ωB97M-V/SMD//B3LYP-D4 with no outer waters predicts that aqueous [Zn(NH3)6]²⁺ (octahedral, singlet) has a Zn partial atomic charge (IAO) of 1.52 e, a ⟨q_IAO(NH3)⟩ per ligand of 0.08 e and an IAO partial charge of the most positively charged hydrogen atom of 0.324 e.
ωB97M-V/SMD//B3LYP-D4 with no outer waters gives the aqueous [Zn(C6H4O2)2]²⁻ ion (distorted tetrahedral, singlet, ligand bound by 4 phenolic O; ligand, in any protonation state: catecholate) a Zn partial atomic charge (IAO) of 1.53 e and a mean intrinsic atomic orbital charge per catecholate ligand of -1.77 e.